* InAlSc2N4 (#8): DFT (PBE) static permittivity 47.7
* ZnCdMgO3 (#156): DFT (PBE) (remark: doubtful) static permittivity 10.2
* defect chalcopyrite cadmium indium selenide: DFT (PBE) (remark: doubtful) static permittivity 11.3
* CuAu-ordered Ga2AsP (P-4m2): DFT (PBE) (remark: doubtful) static permittivity 15.5
* ordered CuBr0.75Cl0.25 (#215): r2SCAN meta-GGA (remark: doubtful) static permittivity 7.3
* AlSc2N3 (#12): DFT (PBE) static permittivity 45.4
* rock-salt rubidium chloride: DFT (PBEsol) static permittivity 5.4 [experiment: static permittivity 4.91 (single crystal, 298 K)]
* B3 zinc(II) oxide: DFT (PBE) (remark: doubtful) static permittivity 13.0 [experiment: ZnO (P63mc): static permittivity 9.26]
* ferroelectric LN: DFT (PBE) static permittivity 36.9 [experiment: static permittivity 28 (single crystal, along polar axis)]
* LiZnP (F-43m): DFT (PBEsol) (remark: doubtful) static permittivity 15.2 [experiment: static permittivity 9.6 (zincblende)]
* Ga2Al3P3As2 (Imm2): DFT (PBE) static permittivity 12.0
* InGaS3 (R3c): r2SCAN meta-GGA (remark: doubtful) static permittivity 24.8
* Al3Ga2ScN6 (#12): DFT (PBEsol) static permittivity 32.7
* Ac4O4BrCl3 (#107): r2SCAN meta-GGA static permittivity 13.4
* ordered AlP0.75As0.25 (#38): DFT (PBEsol) static permittivity 10.8
* Zr2HfSi3N8 (#1): DFT (PBEsol) static permittivity 20.5